Relaxed structures from a DFT study of N on O's site near the interface of SiO2 on the polar faces of Al0.25Ga0.75N

They can include metastable forms and reference structures, such as a clean host or a free molecule. Learned potentials proposed many of the starting structures, and made any amorphous part.

A periodic cell (Al40Ga118H12N151O145Si66, charge +3), relaxed in HSE06:
532
Lattice="11.0371 11.4701 0 -11.9201 11.4701 0 0.8757 -0.6175 24.9292" pbc="T T T"
N -9.151 8.869 0.436
N -2.992 7.182 0.457
N -3.332 18.653 0.499
N 2.115 8.533 0.609
N 4.62 10.993 0.597
N -6.838 11.122 0.586
N -2.105 4.138 0.666
N 0.105 6.444 0.695
N 5.499 7.869 0.696
N -6.048 7.961 0.663
N -2.483 15.626 0.68
N -5.672 16.419 0.726
N 5.794 16.354 0.711
N 2.877 17.194 0.688
N -0.23 17.917 0.7
N 3.217 5.789 0.842
N -0.709 9.542 0.839
N -3.679 10.325 0.843
N 1.457 11.832 0.818
N -4.67 13.403 0.846
N 6.777 13.361 0.84
N 0.623 14.848 0.821
N -1.131 21.047 0.843
N -1.106 1.123 0.918
N 1.026 3.409 0.852
N 7.806 10.3 0.852
N -10.016 11.924 0.868
N -1.518 12.592 0.916
N 3.705 14.133 0.937
N -7.763 14.208 0.959
Ga -3.468 5.408 1.234
Ga -7.364 9.337 1.202
Ga -0.38 4.67 1.339
Ga -1.244 7.709 1.271
Ga -4.267 8.52 1.3
Al -10.391 10.091 1.28
Al 0.999 10.098 1.337
Ga 6.392 11.565 1.349
Ga -8.158 12.347 1.334
Ga 3.31 12.299 1.33
Ga -0.718 16.172 1.333
Ga -3.828 16.88 1.279
Al 4.592 17.658 1.347
Ga 1.526 18.52 1.258
Ga -1.53 19.192 1.266
Ga 7.35 8.479 1.353
Ga 4.491 9.328 1.438
Al -1.987 10.857 1.442
Al 9.515 10.851 1.448
Ga -5.105 11.573 1.357
Al 0.176 13.119 1.441
Ga 8.565 13.847 1.403
Ga -2.869 13.863 1.408
Ga 2.375 15.449 1.403
Al 0.588 1.655 1.466
Ga 2.773 3.934 1.467
Al 5.02 6.165 1.451
Ga 5.47 14.644 1.489
Ga -5.981 14.661 1.488
Ga 1.745 6.808 1.624
N -3.439 5.451 3.222
N -1.205 7.715 3.231
N -4.309 8.491 3.244
N -7.354 9.247 3.201
N -10.358 9.999 3.193
N 1.129 9.958 3.202
N -3.866 16.921 3.238
N 1.556 18.494 3.24
N -1.616 19.194 3.221
N 0.629 1.651 3.321
N -0.313 4.691 3.28
N 5.011 6.204 3.319
N 7.179 8.47 3.272
N 4.144 9.19 3.286
N -2.012 10.791 3.305
N 9.456 10.79 3.311
N 6.341 11.544 3.29
N -5.125 11.572 3.294
N -8.178 12.343 3.289
N 3.299 12.307 3.282
N 0.215 13.103 3.298
N -2.919 13.875 3.34
N 8.535 13.867 3.337
N 2.386 15.47 3.334
N -0.724 16.162 3.272
N 4.581 17.696 3.25
N 2.812 4 3.378
N -5.987 14.688 3.392
N 5.478 14.672 3.395
N 1.939 6.971 3.459
Ga -2.1 4.201 3.931
Ga -2.984 7.221 3.908
Al -6.049 7.996 3.857
Al -9.074 8.771 3.877
Ga -0.7 9.494 3.892
Ga -3.808 10.277 3.92
Ga 7.682 10.276 3.939
Ga -6.887 11.029 3.921
Ga -9.956 11.808 3.886
Ga 1.523 11.8 3.901
Ga -1.571 12.592 3.932
Ga 9.89 12.592 3.941
Ga 3.691 14.133 3.944
Ga 0.613 14.906 3.939
Ga -2.493 15.675 3.931
Al 5.881 16.45 3.912
Al 2.84 17.226 3.897
Ga -0.24 17.951 3.882
Ga -3.362 18.685 3.923
Ga -1.109 20.979 3.877
Ga 1.023 3.433 3.971
Al 3.284 5.711 4.011
Ga 0.087 6.453 3.995
Al 5.474 7.946 3.951
Al 2.387 8.753 3.956
Ga 4.597 11.051 3.974
Ga -4.685 13.348 3.973
Ga 6.775 13.346 3.973
Ga -7.773 14.126 3.966
Al -5.568 16.434 3.954
N -2.952 7.246 5.849
N -6.054 8.029 5.763
N 5.436 8.015 5.82
N 2.42 8.74 5.844
N -0.69 9.507 5.82
N -9.97 11.817 5.821
N 1.508 11.804 5.824
N -5.574 16.442 5.83
N 5.892 16.442 5.802
N 2.805 17.226 5.795
N -0.237 17.921 5.843
N 1.976 20.215 5.798
N -1.129 20.985 5.812
N 1 3.447 5.889
N -2.034 4.21 5.868
N 3.254 5.744 5.873
N 0.171 6.443 5.914
N -3.842 10.311 5.866
N 7.635 10.306 5.878
N -6.866 11.014 5.876
N 4.611 11.005 5.901
N -1.583 12.582 5.856
N 9.886 12.582 5.864
N -4.713 13.314 5.897
N 6.756 13.304 5.896
N -7.789 14.125 5.89
N 3.681 14.115 5.873
N 0.568 14.911 5.862
N -2.46 15.686 5.865
N -3.376 18.714 5.856
Al -7.324 9.257 6.448
Al 1.505 18.456 6.419
Ga 0.625 1.618 6.488
Ga 2.787 3.942 6.494
Al -0.3 4.68 6.494
Ga -3.398 5.462 6.525
Al 1.933 6.973 6.46
Ga -1.188 7.751 6.501
Ga -4.302 8.511 6.502
Ga 7.203 8.505 6.528
Al 4.161 9.251 6.489
Ga 1.061 10.037 6.487
Ga -2.038 10.785 6.459
Ga 9.45 10.78 6.462
Al -5.142 11.56 6.486
Al 6.341 11.558 6.505
Ga -8.208 12.311 6.487
Ga 3.263 12.317 6.498
Ga 0.187 13.096 6.483
Ga -2.92 13.868 6.463
Ga 8.546 13.863 6.467
Ga -6.006 14.654 6.51
Ga 5.462 14.66 6.489
Ga 2.35 15.434 6.454
Al -0.717 16.167 6.457
Ga -3.817 16.93 6.537
Ga 4.579 17.721 6.497
Ga -1.59 19.215 6.472
Ga 0.633 21.506 6.462
Ga 5.036 6.233 6.555
N 1.935 6.957 8.343
N -0.724 16.137 8.334
N 1.5 18.434 8.315
N 0.657 1.576 8.421
N 2.815 3.914 8.412
N -0.293 4.66 8.361
N -1.199 7.776 8.427
N -7.29 9.234 8.355
N 4.191 9.231 8.38
N -10.4 10.096 8.418
N 1.074 10.096 8.43
N -2.029 10.768 8.384
N 9.451 10.766 8.386
N -5.149 11.579 8.374
N 6.328 11.576 8.387
N -8.238 12.357 8.431
N 3.238 12.355 8.435
N 0.219 13.048 8.415
N -2.929 13.856 8.373
N 8.542 13.853 8.377
N 5.431 14.699 8.434
N 2.376 15.392 8.381
N -1.627 19.241 8.408
N -3.438 5.443 8.467
N -6.41 6.248 8.483
N 5.074 6.243 8.521
N -4.338 8.484 8.456
N 7.15 8.48 8.473
N -6.044 14.699 8.45
N -3.872 16.912 8.475
Ga 2.388 8.759 8.926
Al 3.681 14.151 8.939
Ga -0.307 17.932 8.945
Ga 1.952 20.231 8.917
Ga -2.063 4.162 9.034
Ga 0.119 6.46 8.959
Ga -3.811 10.284 9.006
Ga 7.673 10.284 9.013
Ga -6.907 11.041 9.025
Ga 4.569 11.044 9.04
Ga -1.6 12.571 8.981
Ga 9.876 12.57 8.983
Ga -4.698 13.377 9.027
Ga 6.772 13.382 9.028
Al -7.794 14.143 8.955
Ga 0.601 14.862 9.043
Ga -2.488 15.634 9.027
Ga 2.843 17.158 9.028
Ga 1.036 3.385 9.061
Ga 3.284 5.681 9.054
Ga -2.965 7.24 9.115
Al -6.05 8.009 9.149
Ga -0.695 9.543 9.101
Al -9.953 11.839 9.056
Al 1.522 11.842 9.065
Al 5.882 16.425 9.136
Ga -3.386 18.706 9.116
Ga -1.127 21.008 9.087
Al 5.436 8.008 9.171
Al -5.586 16.419 9.159
N 2.365 8.683 10.841
N -7.827 14.197 10.784
N 3.647 14.199 10.767
N 1.926 20.158 10.848
N -2.045 4.105 10.936
N 0.158 6.487 10.873
N -3.775 10.291 10.916
N 7.706 10.293 10.92
N -1.614 12.585 10.876
N 9.864 12.587 10.879
N -2.479 15.575 10.932
N -0.275 17.956 10.865
N 0.994 3.309 10.997
N 3.209 5.725 11.024
N -2.942 7.241 11.046
N -6.941 11.023 11.003
N 4.532 11.025 11.017
N -9.919 11.859 11.001
N 1.557 11.858 11.006
N -4.656 13.384 10.967
N 6.815 13.386 10.97
N 0.555 14.779 10.983
N 2.768 17.194 11.004
N -3.372 18.708 11.046
N -6.131 8.078 11.133
N 5.352 8.08 11.144
N -0.643 9.582 11.086
N -5.601 16.403 11.113
N 5.873 16.405 11.092
N -1.081 21.05 11.079
Al 1.879 6.954 11.181
Al 1.444 18.425 11.181
Ga -0.282 4.673 11.538
Ga -5.12 11.581 11.512
Ga 6.357 11.582 11.511
Ga -8.107 12.469 11.503
Ga 3.365 12.479 11.505
Ga -0.716 16.143 11.533
Al 0.554 1.537 11.563
Al 3.944 9.331 11.643
Ga 1.186 10.046 11.589
Ga -10.289 10.051 11.575
Ga -2.041 10.833 11.559
Ga 9.444 10.832 11.552
Al 0.111 13.007 11.564
Al -2.89 13.838 11.552
Al 8.583 13.838 11.554
Ga -6.09 14.549 11.578
Ga 5.379 14.557 11.568
Ga 2.313 15.365 11.644
Ga 2.754 3.892 11.655
Ga -3.32 5.408 11.666
Ga -1.146 7.739 11.747
Ga -4.258 8.541 11.679
Ga 7.23 8.538 11.677
Al -7.527 9.335 11.65
Ga -3.752 16.876 11.673
Ga -1.577 19.207 11.746
Ga 4.975 6.222 11.815
Ga 4.531 17.69 11.801
O -6.825 13.447 13.019
O 4.615 13.47 13.016
O -8.779 9.735 13.102
O 2.633 9.698 13.075
O 0.236 0.941 13.173
H 2.809 3.801 13.177
O -0.215 12.406 13.172
O -2.608 13.601 13.24
O 8.874 13.602 13.241
H 2.37 15.263 13.167
O -0.109 5.17 13.266
H -0.947 7.86 13.265
O -5.006 11.383 13.278
O 6.497 11.385 13.276
O -0.556 16.621 13.267
H -1.373 19.319 13.265
O -2.798 5.258 13.379
O -3.956 8.91 13.444
O 7.556 8.907 13.435
O -3.242 16.722 13.389
O 4.952 6.116 13.643
O 4.509 17.53 13.626
O -2.411 11.039 13.708
O 9.088 11.04 13.712
Si 9.859 12.554 13.949
Si -3.995 10.402 14.024
Si 7.512 10.398 14.012
Si -1.63 12.546 13.95
Si -1.413 5.256 14.193
Si -1.855 16.701 14.201
Si -6.724 13.731 14.631
Si 4.748 13.77 14.623
O 2.793 19.158 14.649
O 3.244 7.726 14.74
Si -8.494 9.27 14.684
Si 2.948 9.298 14.665
O 4.324 10.106 14.834
O -5.564 14.878 14.802
O 5.914 14.916 14.754
Si 4.12 6.376 14.996
O -7.113 10.026 14.968
Si 3.667 17.822 14.968
O -8.216 14.161 15.077
O -1.327 4.017 15.219
O 2.994 5.223 15.235
O -1.426 6.571 15.175
O 3.277 14.18 15.152
O -1.775 15.459 15.224
O 2.535 16.684 15.238
O -1.856 18.004 15.199
O -0.854 1.466 15.481
O -4.572 10.471 15.543
O 6.902 10.451 15.519
O 5.201 12.513 15.509
O -1.305 12.917 15.486
O -6.329 12.478 15.552
O 1.144 3.242 15.666
O 1.758 9.614 15.718
Si 5.364 10.937 15.749
O 0.699 14.686 15.678
Si 2.684 3.728 15.772
O -9.65 9.553 15.781
Si 2.226 15.207 15.823
O -3.766 5.594 15.89
Si -6.11 10.916 15.862
O -4.197 17.028 15.925
Si -0.419 2.961 15.996
Si -0.864 14.409 16.006
Si -4.821 15.515 16.102
Si 6.656 15.548 16.058
O -6.475 6.563 16.344
Si -2.582 6.677 16.279
Si -3.013 18.114 16.301
O 5.029 6.549 16.369
O 8.572 8.237 16.518
O -2.934 8.261 16.519
O -0.735 9.766 16.547
O -1.06 21.077 16.629
O 7.681 14.49 16.721
O -3.798 14.453 16.766
Si 0.786 9.426 17.015
O 5.464 15.725 17.145
Si 0.474 20.84 17.119
O 4.867 10.592 17.234
O -6.004 15.709 17.196
O 3.026 3.714 17.333
Si -2.136 9.429 17.317
Si 9.412 9.364 17.332
O -6.554 10.61 17.38
O 2.492 15.25 17.397
O -0.864 3.066 17.561
O 8.575 10.731 17.603
O -1.302 14.517 17.575
Si 5.553 5.729 17.701
O -2.055 6.189 17.734
O 0.795 7.91 17.654
O -3.035 10.737 17.66
Si 5.112 17.214 17.666
O -2.503 17.654 17.771
O 0.621 19.385 17.866
Si -2.419 2.971 18.051
Si -2.849 14.419 18.089
O -10.124 10.508 18.205
O 1.284 10.5 18.152
O -4.6 6.264 18.497
O 6.871 6.236 18.566
Si 3.032 4.604 18.651
O 1.693 5.521 18.7
O 4.315 5.597 18.732
O 3.923 17.07 18.742
O -1.647 8.954 18.797
Si 4.903 11.087 18.751
O 8.439 13.058 18.846
Si 2.654 16.064 18.757
O -2.126 20.355 18.84
Si -3.088 5.767 18.905
Si -6.598 11.124 18.905
Si 7.991 11.523 18.909
O -3.006 13.05 18.91
Si -3.519 17.221 18.95
Si 1.22 7.04 18.968
Si -3.528 11.538 18.998
O -7.543 12.443 19.048
O 4 12.413 18.968
O 1.367 17.017 18.999
O -2.913 4.16 19.053
O 6.41 11.466 19.094
O -3.345 15.614 19.084
O -5.102 11.569 19.249
Si 0.949 18.557 19.238
O 2.545 7.826 19.466
O 4.404 9.788 19.607
Si -10.339 11.073 19.715
Si 1.139 11.067 19.672
O 3.162 3.469 19.786
O 2.882 14.875 19.825
O 1.959 1.162 19.883
O -7.064 9.876 19.853
O 1.656 12.569 19.941
O 2.186 19.322 19.95
Si 3.118 13.295 20.014
Si -8.512 13.358 19.985
O 0.077 6.905 20.145
Si -1.592 9.851 20.147
Si 9.853 9.833 20.156
O 8.56 10.775 20.236
O 11.095 10.847 20.159
O -0.38 10.915 20.159
O -2.597 6.488 20.268
Si 3.176 9.035 20.286
O -2.914 10.749 20.281
O -3.001 17.904 20.331
O -0.331 18.447 20.253
O 2.021 10.105 20.65
Si -8.257 9.157 20.683
O -9.432 10.262 20.78
Si -1.298 7.126 20.98
Si -1.726 18.622 21.022
O -1.432 8.714 21.269
O -1.992 20.193 21.316
O 3.93 13.248 21.412
O -7.812 13.377 21.438
O 3.505 8.349 21.746
O 5.294 11.094 22.112
O -7.849 8.719 22.205
O -5.871 11.71 22.269
O -1.372 6.467 22.521
Si 4.836 12.572 22.538
Si -6.814 12.945 22.585
O -1.693 18.009 22.577
Si 2.474 8.366 22.943
O 1.227 7.387 23.005
O 5.806 8.415 23.229
O -5.376 8.755 23.2
O -6.027 14.249 23.235
O 4.923 15.668 23.196
O -0.01 4.212 23.273
O 2.704 4.994 23.312
O 6.029 13.38 23.277
O -3.03 15.524 23.325
O -0.37 15.759 23.302
O 2.351 16.217 23.305
O 1.133 18.836 23.266
O -1.319 1.873 23.391
O -2.709 4.097 23.356
O -4.086 6.316 23.354
O 1.147 12.24 23.437
O -1.627 13.371 23.382
O -4.327 17.6 23.402
O 1.525 0.899 23.521
O 5.266 5.87 23.458
O -2.752 8.354 23.54
Ga 5.959 10.209 23.505
Ga -5.423 10.515 23.533
O 4.265 18.119 23.511
Si 2.287 19.897 23.54
Ga 0.985 5.642 23.623
Si -2.527 6.769 23.633
O 8.573 8.277 23.596
O 2.262 9.813 23.572
O -1.088 10.3 23.647
O 10.296 10.312 23.611
O 7.674 10.775 23.575
O -3.647 10.957 23.599
O -9.421 9.922 23.679
O 3.732 12.148 23.731
O -7.818 12.264 23.73
Ga 6.57 15.16 23.675
Ga -4.77 15.477 23.737
Ga 0.803 17.082 23.665
Si -2.807 18.224 23.7
Si -1.308 3.422 23.781
Si -5.32 7.314 23.811
Si -1.615 14.909 23.795
Si 3.799 16.581 23.812
Ga -0.212 0.559 23.868
Si 6.324 7.082 23.856
Ga -0.592 12.018 23.865
Si 8.844 9.813 24.012
Si -2.584 9.861 24.009
Si 2.351 11.389 23.992
Si -9.192 11.474 24.043
Si 3.846 5.646 24.14
N 3.265 7.511 24.389
H 7.612 12.724 24.745
H 1.524 14.237 24.727
H 1.919 2.743 24.759
H 0.081 9.025 24.751
H -3.759 12.724 24.754
H -0.303 20.508 24.753
H 4.656 13.54 24.852
H -6.832 13.682 24.877
